Simulation summary

V3Ru4Ni [I4/mmm, #139], (100) facet, slab thickness = 6.3 Å; BEEF-vdW; computed band-gap energy: 0.00 eV
CdZn2Se2Te [Cm, #8]; r²SCAN; cell length a: 13.92 Å; lattice constant b: 4.218 Å; c lattice constant: 12.00 Å
K4Li3AgTi2S8 [P1, #1]; PBEsol; formation energy: -1.17 eV/atom
Ba3AlN3 [P63/m, #176], V_Ba^{0} defect, 42 atoms per supercell; r²SCAN (remark: doubtful: the moment doesn't fit the electron count, so bands are partly filled on this k-mesh); total spin magnetic moment of the cell: 1.552 Bohr magnetons; highest spin moment of any atom: 0.586 Bohr magnetons
Ti5In [P-62m, #189], V_In^{0} defect, In-rich limit, 36-atom supercell; HSE06 (remark: doubtful: it includes the strain energy of another functional's geometry); formation energy: 3.45 eV
BaPt2As2 [I4/mmm, #139], (100) facet, slab thickness = 8.9 Å; r²SCAN; surface energy γ: 0.82 J/m²
Ca2ZrO4 [Pbam, #55], (100) facet, slab thickness = 11.4 Å; HSE06; computed band-gap energy: 3.80 eV
BaEuCu2Ga4 [Amm2]; HSE06; magnetization M: 0.88 Bohr magnetons per atom
LaPtPdAl2 [P4/nmm], (100) surface, 8.7 Å film; r²SCAN; surface energy γ: 1.31 J/m²
Hf6MoAl [I4/mmm]; MACE-MPA-0 (machine-learned potential); elastic stiffness c44: 73.50 GPa; Poisson's ratio (Voigt–Reuss–Hill average): 0.341; longitudinal wave velocity of the polycrystalline aggregate: 3.900 km/s; vt (polycrystal): 1.916 km/s; Debye temperature derived from elastic moduli: 234.9 K
AuCuIn2Sn4 [P3m1, #156]; PBEsol; cell length a: 4.310 Å; c lattice constant: 12.06 Å
Pt16Au2Ag9 [Imm2, #44], two dopants in close proximity; r²SCAN; d_min(Au–Au): 2.787 Å
Ni5InP [P4/mmm], neutral In vacancy, 28-atom cell; OFR2; D(E) averaged from about 0.4 eV below to about 0.4 eV above EF: 0.950 states/eV per atom
LaNiGe2 [Pnma, #62], (110) facet, slab thickness = 9.0 Å; r²SCAN; surface energy γ: 1.11 J/m²
MgHg4Se5 [I-4m2, #119], (100) facet, slab thickness = 4.3 Å; PBEsol; EA: 4.25 eV
Sc3PdAg2 [P4/mmm, #123], Pd_Sc^{0} defect (14-fold site), 24-site supercell, all Δμ = 0 relative to the elemental phases; PBEsol; formation energy: 0.17 eV